First-principles data

Calculations on the reaction GeH4(g) → GeH3* + H* (dissociative adsorption) at two neighbouring rebonded atoms at a step's foot (bare Si and bare Si) on otherwise H-terminated Si(001)-(2×1) with rebonded SB steps (surface supercell of 4.73 nm²) with rev-vdW-DF2//r2SCAN+rVV10 (remark: not checked against measurements) yield a binding energy before reaction (negative if bound) of -0.37 eV and a reaction energy ΔE, separated reactants → product, at the most favorable site found of -2.60 eV.
Calculations on the etch step (*O)SiF3 + CF2(g) → SiF3-CF2-*O (CF2 inserting into the Si-O back bond; once the site has reacted with 1 HF) on amorphous SiO2 with a surface F coverage of 4.1 nm⁻² (at a site with one Si that starts bonded to F at 1.56, F at 1.57, F at 1.57 and O at 1.61 Å, whose 1.61 Å bond breaks, 1.45 nm² cell) with RPBE//r2SCAN+rVV10 (remark: not checked against measurements; one patch of a glass that a learned potential made; one site of one small amorphous model; the surface is metastable, as it has a lower form) yield a binding energy of the reactant to the surface (negative if bound) of 0.06 eV and an energy of the product state with respect to the non-interacting reactants of -0.36 eV.
With HSE06-D3(BJ)//r2SCAN+rVV10 with a CCSD(T) cluster correction, we obtain for the etch step (*Si)SiCl3 + HCl(g) → *SiH + SiCl4(g) (HCl breaking the last Si-Si back bond; once the site has reacted with 2 HCl) on Si0.5Ge0.5(100)-(2×1), with one Cl on each dimer atom (1.22 nm² cell) (remark: not checked against measurements; includes the strain of a crowded layer; one random arrangement of the alloy) an initial-state adsorption energy E_ads (negative values indicate binding) of -0.17 eV, an energy of reaction between the separated reactants and the separated products of -1.37 eV, an energy of the adsorbed product state with respect to the separated reactants of -1.89 eV and a desorption energy of the gaseous reaction product of 0.52 eV.
With HSE06-D3(BJ)//r2SCAN+rVV10, we obtain for the etch step (*N)2ZrF2 + H2O(g) → (*N)ZrF2(OH) + *NH (H2O breaking the Zr-N back bond; once the site has reacted with 1 HF; Zr in place of the reacting Si atom; the site also has a dative bond to *NH; the site also has a dative bond to *NH2) on β-Si3N4(0001) surface with 6.0 NH2 groups and 6.0 NH groups per nm² (in-plane cell area of 1.50 nm²) (remark: not checked against measurements) a binding energy of the reactant to the surface (negative if bound) of -0.61 eV and an energy of the product state with respect to the non-interacting reactants of -0.57 eV.
With ωB97M-V//r2SCAN+rVV10, we obtain for the ligand transfer Cl* + H(Me2amd) → Me2amd* + HCl (Me2amd = N,N'-dimethylacetamidinate), which hands Me2amd to a top Mg atom (originally bonded to 5 Cl) on MgCl2(10-14) (1.56 nm² cell) (remark: not checked against measurements) an initial-state adsorption energy E_ads (negative values indicate binding) of -1.51 eV, an energy of the adsorbed product state with respect to the separated reactants of 0.33 eV and a net reaction energy including product desorption, relative to the separated reactants, for the lowest-energy surface form found of 0.33 eV.